{"formula": "Pt2Co3Ni2Al7", "sg": "P2/m, #10", "xc": "BEEF-vdW", "net moment [μB per atom]": 0.2}
{"formula": "Y2VO5", "sg": "C2/c, #15", "case": "chromium substituting for vanadium, substitution level 1/4", "xc": "HSE06", "lattice constant a [Å]": 15.03, "lattice constant b [Å]": 6.841, "lattice constant c [Å]": 10.32, "mean distance from the doped site to its 4 nearest neighbours [Å]": 1.756, "change in volume per atom [%]": -0.081}
{"formula": "RuIr3", "sg": "Pm-3m, #221", "case": "iron substituting for iridium, substitution level 1/24", "xc": "HSE06", "remark": "doubtful", "net spin moment of the cell [μB]": 3.455}
{"formula": "Sc6In2O", "sg": "Fm-3m", "case": "Pb substituting for In, 1 in 8", "xc": "HSE06", "density of states within about 0.4 eV of the Fermi level [states/eV per atom]": 0.861}
{"formula": "KAuC2(110) surface", "sg": "P4/mmm, #123", "case": "14.9 Å thick", "xc": "r²SCAN", "electron affinity [eV]": 3.0}
{"formula": "Ge-III", "case": "manganese at a substitutional site (site 1 of 2), substitution level 1/48", "xc": "r2SCAN+rVV10", "remark": "doubtful: it includes the strain energy of another functional's geometry", "substitution energy [eV]": 1.4}
{"formula": "LaIrAl3(100) surface", "sg": "I4mm, #107", "case": "4.3 Å thick", "xc": "BLYP", "density of states within about 0.2 eV of the Fermi level [states/eV per atom]": 0.713}
{"formula": "Rb2SbF5", "sg": "Cmcm, #63", "xc": "GGA-PBEsol", "calculated widest gap near the Fermi level [eV]": 4.702, "calculated gap between filled and empty levels [eV]": 4.702}
{"formula": "ScCu9Al2", "sg": "C2/m", "case": "neutral Al-on-Cu antisite (7-fold site), 36-atom cell", "xc": "r²SCAN", "density of states within about 0.4 eV of the Fermi level [states/eV per atom]": 0.427}
{"formula": "Sr2PbB3P3O15", "sg": "C2, #5", "xc": "RS-DDH", "calculated band gap [eV]": 8.0}
{"formula": "ordered Ba0.5Sr0.5Ga2O4", "sg": "Imm2, #44", "case": "zinc substituting for gallium, substitution level 1/8", "xc": "r2SCAN0", "calculated gap between filled and empty levels [eV]": 3.554, "net spin moment of the cell [μB]": 1, "largest spin moment on one atom [μB]": 0.734}
{"formula": "HfFeRhAl", "case": "(110) film, about 9 Å thick, with Tl for the outermost Al", "xc": "MS-B86bl", "remark": "doubtful", "work function [eV]": 4.1}
{"formula": "CaV3Sb4", "sg": "Fmmm, #69", "case": "tin substituting for antimony (6-fold site), substitution level 1/16", "xc": "HSE06", "remark": "doubtful: the cell isn't fully relaxed", "substitution energy [eV]": -0.2}
{"formula": "Hf3RhCo2Al3", "sg": "P31m, #157", "xc": "vdW-DF3-opt2", "density of states within about 0.4 eV of the Fermi level [states/eV per atom]": 0.665}
{"formula": "C15 TiCr2", "case": "sodium substituting for titanium, substitution level 1/8", "xc": "r2SCAN+SOC", "density of states within about 0.4 eV of the Fermi level [states/eV per atom]": 0.880}
{"formula": "FePt4Pd4", "sg": "I4/mmm", "xc": "vdW-DF-cx", "calculated band gap [eV]": 0.0}